Task: estimate the PBEsol + transition-state theory with r2SCAN vibrations result for an isolated Si adatom on C54-type TiSi$_{2}$(111) with Si termination (top atoms shifted to the lowest form found in the cut's own cell, with a the shortest axis and c the longest) (remark: the same calculation in r2SCAN missed its lab check on pure metals' adatoms; a lower path may exist; the path runs obliquely to this direction).
Answer: log10 of the defect diffusion coefficient along [$\bar{1}$10] in cm²/s at 300 °C -8.5, decimal logarithm of the thickness-weighted surface mass diffusivity δD in cm³/s at 100 °C, [$\bar{1}$10] direction, in the stoichiometric crystal -27.3, decimal logarithm of the thickness-weighted surface mass diffusivity δD in cm³/s at 300 °C, [$\bar{1}$10] direction, in the stoichiometric crystal -21.2 and decimal logarithm of the thickness-weighted surface mass diffusivity δD in cm³/s at 400 °C, [$\bar{1}$10] direction, in the stoichiometric crystal -19.5

Q: What does PBEsol + transition-state theory with r2SCAN vibrations give for the Nb vacancy on Al-terminated D022 Al3Nb(110) (bulk-truncated surface, most stable termination) (remark: the same calculation in r2SCAN missed its lab check on pure metals' adatoms; a lower path may exist; an unusually large prefactor, for which the harmonic approximation is untested)?
A: The log10 of the defect diffusion coefficient in cm²/s at 300 °C perpendicular to [$\bar{1}$10] is -39.5, the log10(δD_s / cm³ s⁻¹) at 100 °C across [$\bar{1}$10], stoichiometric crystal is -95.6, the log10(δD_s / cm³ s⁻¹) at 300 °C across [$\bar{1}$10], stoichiometric crystal is -63.8 and the log10(δD_s / cm³ s⁻¹) at 400 °C across [$\bar{1}$10], stoichiometric crystal is -55.0.

Q: What does r2SCAN + transition-state theory with r2SCAN vibrations give for the Si adatom on Si-terminated CuAl2-type Ta2Si(211) (ideal cut) (remark: this method missed its lab check on pure metals' adatoms; another, rearranged cut of this plane is lower; this ideal face wouldn't be stable in equilibrium)?
A: The log10 of the defect diffusion coefficient along [$\bar{1}$11] in cm²/s at 300 °C is -13.3.

Task: estimate the r2SCAN + transition-state theory with r2SCAN vibrations result for a missing titanium atom (VTi) in TiAl$_{3}$ (I4/mmm, no. 139) (TiAl3 prototype, Pearson symbol tI8) (remark: this method missed its lab check on diffusion in compounds).
Answer: lg D of the defect itself, ⊥ c, 300 °C, D in cm² s⁻¹ -26.0

Q: What does r2SCAN + transition-state theory with r2SCAN vibrations give for the Nb atom adsorbed on Si-terminated C40-NbSi$_{2}$(10$\bar{1}$1) (outermost atoms shifted to the lowest-energy configuration found without enlarging the as-cut cell) (remark: this method missed its lab check on pure metals' adatoms; its lowest form is Nb on Si's site plus Si adatom; a lower path may exist; uses lower magnetic states in which it wasn't relaxed; this form of the face wouldn't be stable in equilibrium)?
A: The log10 of the defect diffusion coefficient in cm²/s at 300 °C perpendicular to [010] is -18.5, the log10(δD_s / cm³ s⁻¹) at 100 °C across [010], stoichiometric crystal is -49.8, the log10(δD_s / cm³ s⁻¹) at 300 °C across [010], stoichiometric crystal is -35.9 and the log10(δD_s / cm³ s⁻¹) at 400 °C across [010], stoichiometric crystal is -32.0.

Task: estimate the RPBE + transition-state theory with r2SCAN vibrations result for the lutetium self-interstitial (Lu$_\text{i}$) in LuSi (Cmcm, no. 63) (remark: the same calculation in r2SCAN missed its lab check on diffusion in compounds; its lowest form is Lu on Si's site plus Si interstitial).
Answer: log10 D$_{d}$ ∥ c (defect diffusivity in cm²/s, T = 300 °C) -15.8

Task: estimate the RPBE + transition-state theory with r2SCAN vibrations result for V_Ni–V_Al complex in Al$_{3}$Ni$_{5}$ (Cmmm, no. 65) (a < b setting) (remark: the same calculation in r2SCAN missed its lab check on diffusion in compounds; a lower path may exist).
Answer: log10 of the defect diffusion coefficient along the b axis in cm²/s at 300 °C -12.8

Task: estimate the r2SCAN + transition-state theory with r2SCAN vibrations result for a single Hf adatom on the Al/Hf-terminated surface of the CrB-type HfAl(001) slab (ideal truncation of the bulk crystal) (remark: this method missed its lab check on pure metals' adatoms; its lowest form is Hf on Al's site plus Al adatom; uses lower magnetic states in which it wasn't relaxed; this ideal face wouldn't be stable in equilibrium).
Answer: log10 of the defect diffusion coefficient along [100] in cm²/s at 300 °C -15.6

Q: What does RPBE + transition-state theory with r2SCAN vibrations give for Cu on Al's site paired with one Al vacancy in CuAl (C2/m) (cell with β = 125°) (remark: the same calculation in r2SCAN missed its lab check on diffusion in compounds; its lowest form is Cu vacancy plus 2 × Cu on Al's site; a lower path may exist; the path runs obliquely to this direction)?
A: The log10 D$_{d}$ ∥ c (defect diffusivity in cm²/s, T = 300 °C) is -12.5.

Task: estimate the r2SCAN + transition-state theory with r2SCAN vibrations result for Al_Cu-V_Cu pair in Al$_{3}$Cu$_{2}$ (P$\bar{3}$m1, no. 164) (remark: this method missed its lab check on diffusion in compounds; a lower path may exist).
Answer: log10 D$_{d}$ ∥ c (defect diffusivity in cm²/s, T = 300 °C) -16.3

Q: What does RPBE + transition-state theory with r2SCAN vibrations give for Zr_Si-V_Si pair in ZrSi$_{2}$ (Cmcm, no. 63) (remark: the same calculation in r2SCAN missed its lab check on diffusion in compounds)?
A: The log10 D$_{d}$ ∥ c (defect diffusivity in cm²/s, T = 300 °C) is -18.2.

Task: estimate the RPBE + transition-state theory with r2SCAN vibrations result for the silicon vacancy on the Si/Zr-terminated (001) face of ZrSi in the CrB structure (ideal truncation of the bulk crystal) (remark: the same calculation in r2SCAN missed its lab check on pure metals' adatoms; may depend on the cell's size; this ideal face wouldn't be stable in equilibrium).
Answer: log10 of the defect diffusion coefficient in cm²/s at 300 °C perpendicular to [100] -23.5, log10(δD_s / cm³ s⁻¹) at 100 °C across [100], stoichiometric crystal -65.5, log10(δD_s / cm³ s⁻¹) at 300 °C across [100], stoichiometric crystal -45.3 and log10(δD_s / cm³ s⁻¹) at 400 °C across [100], stoichiometric crystal -39.7

Q: What does RPBE + transition-state theory with r2SCAN vibrations give for the palladium vacancy on the palladium-terminated (11$\bar{2}$0) face of Pd$_{2}$Si in the Fe$_{2}$P structure (bulk-truncated surface, most stable termination) (remark: the same calculation in r2SCAN missed its lab check on pure metals' adatoms; the vibrations may not be converged with the k-points; this ideal face wouldn't be stable in equilibrium; the crystal distorts easily, so it may depend on the cell; may be far off, as the crystal is nearly unstable)?
A: The log10 of the defect diffusion coefficient along [001] in cm²/s at 300 °C is -12.0.

Q: What does PBEsol + transition-state theory with r2SCAN vibrations give for the ruthenium self-interstitial (Ru$_\text{i}$) in Al$_{3}$Ru$_{2}$ (I4/mmm, no. 139) (remark: the same calculation in r2SCAN missed its lab check on diffusion in compounds; a lower path may exist; uses lower magnetic states in which it wasn't relaxed)?
A: The lg D of the defect itself, ⊥ c, 300 °C, D in cm² s⁻¹ is -5.5.

Q: What does r2SCAN + transition-state theory with r2SCAN vibrations give for a missing aluminum atom (VAl) in YAl$_{2}$ (Fd$\bar{3}$m, no. 227) (remark: this method missed its lab check on diffusion in compounds)?
A: The log10(D$_{defect}$ / cm² s⁻¹) at 300 °C is -10.2.

Q: What does PBEsol + transition-state theory with r2SCAN vibrations give for the Cu adatom on Al/Cu-terminated θ-CuAl2(101) (outermost atoms shifted to the lowest-energy configuration found without enlarging the as-cut cell) (remark: the same calculation in r2SCAN missed its lab check on pure metals' adatoms; its lowest form is Cu on Al's site plus Al adatom; a lower path may exist; this form of the face wouldn't be stable in equilibrium; the path runs obliquely to this direction)?
A: The log10 of the defect diffusion coefficient along [$\bar{1}$$\bar{1}$1] in cm²/s at 300 °C is -11.2, the decimal logarithm of the thickness-weighted surface mass diffusivity δD in cm³/s at 100 °C, [$\bar{1}$$\bar{1}$1] direction, in the stoichiometric crystal is -27.1, the decimal logarithm of the thickness-weighted surface mass diffusivity δD in cm³/s at 300 °C, [$\bar{1}$$\bar{1}$1] direction, in the stoichiometric crystal is -21.0 and the decimal logarithm of the thickness-weighted surface mass diffusivity δD in cm³/s at 400 °C, [$\bar{1}$$\bar{1}$1] direction, in the stoichiometric crystal is -19.3.

Task: estimate the PBEsol + transition-state theory with r2SCAN vibrations result for the Ca adatom on the CrB-type CaSi(010) surface with Ca termination (bulk-truncated surface, most stable termination) (remark: the same calculation in r2SCAN missed its lab check on pure metals' adatoms).
Answer: log10 of the defect diffusion coefficient in cm²/s at 300 °C perpendicular to [001] -7.8, log10(δD_s / cm³ s⁻¹) at 100 °C across [001], stoichiometric crystal -40.8, log10(δD_s / cm³ s⁻¹) at 300 °C across [001], stoichiometric crystal -29.8 and log10(δD_s / cm³ s⁻¹) at 400 °C across [001], stoichiometric crystal -26.7

Task: estimate the PBEsol + transition-state theory with r2SCAN vibrations result for the aluminum self-interstitial (Al$_\text{i}$) in VAl$_{3}$ (I4/mmm, no. 139) (TiAl3 prototype, Pearson symbol tI8) (remark: the same calculation in r2SCAN missed its lab check on diffusion in compounds).
Answer: lg D of the defect itself, ⊥ c, 300 °C, D in cm² s⁻¹ -8.3

Task: estimate the r2SCAN + transition-state theory with r2SCAN vibrations result for Rh_Al-V_Al pair in AlRh (Pm$\bar{3}$m, no. 221) (remark: this method missed its lab check on diffusion in compounds).
Answer: log10(D$_{defect}$ / cm² s⁻¹) at 300 °C -20.6

Q: What does PBEsol + transition-state theory with r2SCAN vibrations give for Si_Ni-V_Ni pair in NiSi (Pnma, no. 62) (remark: the same calculation in r2SCAN missed its lab check on diffusion in compounds; a lower path may exist)?
A: The log10 D$_{d}$ ∥ a (defect diffusivity in cm²/s, T = 300 °C) is -20.8.

Task: estimate the r2SCAN + transition-state theory with r2SCAN vibrations result for an isolated Ca adatom on C15-type Al$_{2}$Ca(100) with Ca termination (bulk-truncated surface, most stable termination) (remark: this method missed its lab check on pure metals' adatoms; uses lower magnetic states in which it wasn't relaxed; this ideal face wouldn't be stable in equilibrium).
Answer: log₁₀ D$_{defect}$ (cm²/s, 300 °C, faster of two orthogonal surface axes) -6.9, log₁₀(δD_s in cm³/s) at 100 °C (faster of two orthogonal surface directions, stoichiometric crystal) -26.4, log₁₀(δD_s in cm³/s) at 300 °C (faster of two orthogonal surface directions, stoichiometric crystal) -20.2 and log₁₀(δD_s in cm³/s) at 400 °C (faster of two orthogonal surface directions, stoichiometric crystal) -18.5

Task: estimate the PBEsol + transition-state theory with r2SCAN vibrations result for the Al adatom on the Al/Li-terminated (111) surface of Cu3Au-type Al$_{3}$Li (outermost atoms shifted to the lowest-energy configuration found without enlarging the as-cut cell) (remark: the same calculation in r2SCAN missed its lab check on pure metals' adatoms; its lowest form is Al on Li's site plus Li adatom; this form of the face wouldn't be stable in equilibrium).
Answer: log10 of the defect diffusion coefficient along [10$\bar{1}$] in cm²/s at 300 °C -11.8, decimal logarithm of the thickness-weighted surface mass diffusivity δD in cm³/s at 100 °C, [10$\bar{1}$] direction, in the stoichiometric crystal -29.2, decimal logarithm of the thickness-weighted surface mass diffusivity δD in cm³/s at 300 °C, [10$\bar{1}$] direction, in the stoichiometric crystal -22.3 and decimal logarithm of the thickness-weighted surface mass diffusivity δD in cm³/s at 400 °C, [10$\bar{1}$] direction, in the stoichiometric crystal -20.4

Q: What does PBEsol + transition-state theory with r2SCAN vibrations give for La_Si-V_Si pair in LaSi$_{2}$ (I4$_{1}$/amd, no. 141) (remark: the same calculation in r2SCAN missed its lab check on diffusion in compounds)?
A: The lg D of the defect itself, ⊥ c, 300 °C, D in cm² s⁻¹ is -23.8.

Task: estimate the r2SCAN + transition-state theory with r2SCAN vibrations result for a missing lanthanum atom (VLa) in LaAl$_{2}$ (Fd$\bar{3}$m, no. 227) (remark: this method missed its lab check on diffusion in compounds).
Answer: log10(D$_{defect}$ / cm² s⁻¹) at 300 °C -8.5

Task: estimate the RPBE + transition-state theory with r2SCAN vibrations result for the Si monovacancy on the mixed Rh–Si termination of B20-phase RhSi(100) (bulk-truncated surface, most stable termination) (remark: the same calculation in r2SCAN missed its lab check on pure metals' adatoms).
Answer: log₁₀ D$_{defect}$ (cm²/s, 300 °C, faster of two orthogonal surface axes) -11.8, log₁₀(δD_s in cm³/s) at 100 °C (faster of two orthogonal surface directions, stoichiometric crystal) -33.9, log₁₀(δD_s in cm³/s) at 300 °C (faster of two orthogonal surface directions, stoichiometric crystal) -25.6 and log₁₀(δD_s in cm³/s) at 400 °C (faster of two orthogonal surface directions, stoichiometric crystal) -23.3

Q: What does PBEsol + transition-state theory with r2SCAN vibrations give for the silicon vacancy on the Ru/Si-terminated (110) face of RuSi in the CsCl structure (ideal truncation of the bulk crystal) (remark: the same calculation in r2SCAN missed its lab check on pure metals' adatoms)?
A: The log10 of the defect diffusion coefficient along [001] in cm²/s at 300 °C is -9.5, the decimal logarithm of the thickness-weighted surface mass diffusivity δD in cm³/s at 100 °C, [001] direction, in the stoichiometric crystal is -54.4, the decimal logarithm of the thickness-weighted surface mass diffusivity δD in cm³/s at 300 °C, [001] direction, in the stoichiometric crystal is -38.9 and the decimal logarithm of the thickness-weighted surface mass diffusivity δD in cm³/s at 400 °C, [001] direction, in the stoichiometric crystal is -34.6.

Q: What does PBEsol + transition-state theory with r2SCAN vibrations give for Si_Ir-V_Ir pair in IrSi (Pnma, no. 62) (remark: the same calculation in r2SCAN missed its lab check on diffusion in compounds; the perfect crystal would probably distort at 0 K; a lower path may exist; the crystal distorts easily, so it may depend on the cell)?
A: The log10 D$_{d}$ ∥ a (defect diffusivity in cm²/s, T = 300 °C) is -29.5.

Q: What does r2SCAN + transition-state theory with r2SCAN vibrations give for V_Al–V_Y complex in YAl$_{3}$ (P6$_{3}$/mmc, no. 194) (remark: this method missed its lab check on diffusion in compounds; a lower path may exist)?
A: The log10 D$_{d}$ ∥ c (defect diffusivity in cm²/s, T = 300 °C) is -17.7.

Q: What does r2SCAN + transition-state theory with r2SCAN vibrations give for Ti vacancy in TiSi (Pnma) (remark: this method missed its lab check on diffusion in compounds)?
A: The log10 of the defect diffusion coefficient along the b axis in cm²/s at 300 °C is -27.9.

Task: estimate the RPBE + transition-state theory with an assumed prefactor result for the Al adatom on the CsCl-type RuAl(211) surface with mixed Al/Ru termination (ideal truncation of the bulk crystal) (remark: the same calculation in r2SCAN missed its lab check on pure metals' adatoms; no saddle was resolved above the path's highest minimum; the saddle point is unconfirmed; this ideal face wouldn't be stable in equilibrium; uses lower magnetic states in which it wasn't relaxed).
Answer: log10 of the defect diffusion coefficient along [01$\bar{1}$] in cm²/s at 300 °C -16.7

Q: What does r2SCAN + transition-state theory with r2SCAN vibrations give for the aluminum vacancy on the Al/Ni-terminated (211) face of NiAl in the CsCl structure (ideal truncation of the bulk crystal) (remark: this method missed its lab check on pure metals' adatoms)?
A: The log10 of the defect diffusion coefficient along [01$\bar{1}$] in cm²/s at 300 °C is -13.0, the decimal logarithm of the thickness-weighted surface mass diffusivity δD in cm³/s at 100 °C, [01$\bar{1}$] direction, in the stoichiometric crystal is -36.4, the decimal logarithm of the thickness-weighted surface mass diffusivity δD in cm³/s at 300 °C, [01$\bar{1}$] direction, in the stoichiometric crystal is -27.1 and the decimal logarithm of the thickness-weighted surface mass diffusivity δD in cm³/s at 400 °C, [01$\bar{1}$] direction, in the stoichiometric crystal is -24.5.

Task: estimate the r2SCAN + transition-state theory with r2SCAN vibrations result for Zr_Si-V_Si pair in Zr$_{2}$Si (I4/mcm, no. 140) (remark: this method missed its lab check on diffusion in compounds).
Answer: log10 D$_{d}$ ∥ c (defect diffusivity in cm²/s, T = 300 °C) -20.6